Calculated properties

| crystal | space group | case | method | surface energy [J/m2] |
|---|---|---|---|---|
| Bi2InRh3(0001) surface | P63/mcm | - | r2SCAN+rVV10 | 0.94 |
| OsRu3Si4(10-11) surface | R3 | - | DFT-r2SCAN | 2.29 |
| Cu3Ni(211) surface | Pm-3m | non-spin-polarized | DFT-r2SCAN | 2.02 |
| ordered ScCd0.5Zn0.5(111) surface | Fm-3m | - | DFT-r2SCAN | 1.44 |